Simulation summary

With r2SCAN+rVV10, we obtain for Na2CaP2S6·8H2O in C2/c, monoclinic a hole effective mass along [101] of 3.6 m0, a m*h (2° off [10−1]) of 12 m0 and a mh* along b of 20 m0. With r2SCAN+rVV10, we obtain for C4H9NO3 in P212121, orthorhombic an effective mass of holes in the c direction of 1.5 m0, an effective mass of holes in the a direction of 2.8 m0 and a mh* along b of 38 m0. With r2SCAN+U, we obtain for FeAcPoO6 in P-31c, trigonal a hole effective mass in the ab plane of 6.3 m0 and an effective mass of holes in the c direction of 6.5 m0. With r²SCAN, we obtain for HoPS4 in I41/acd a hole effective mass in the ab plane of 2.1 m0 and an effective mass of holes in the c direction of 0.98 m0. Calculations on Rh2NiNa2Se6 in C2/m, monoclinic with r²SCAN yield a hole band mass in a direction inclined at 3° to [100] of 2.7 m0, a mh* along b of 3.4 m0 and a m* of holes at 3° from the normal to (001) of 13 m0. With r2SCAN+rVV10, we obtain for HgMgSe2 in P21/m, monoclinic a hole effective mass mh* at 6° from the (100) normal of 0.16 m0, a valence-band hole effective mass at an angle of 6° to c of 1.5 m0 and a mh* along b of 11 m0. With r2SCAN+rVV10, we obtain for Ca3Bi2 in P-3m1 a hole effective mass in the ab plane of 1.3 m0 and an effective mass of holes in the c direction of 0.13 m0. Calculations on Np2NaK3Te6 in C2/m, monoclinic with r2SCAN+rVV10 yield a hole band mass in a direction inclined at 15° to [100] of 7.6 m0, a mh* along b of 12 m0 and a m* of holes at 15° from the normal to (001) of 18 m0.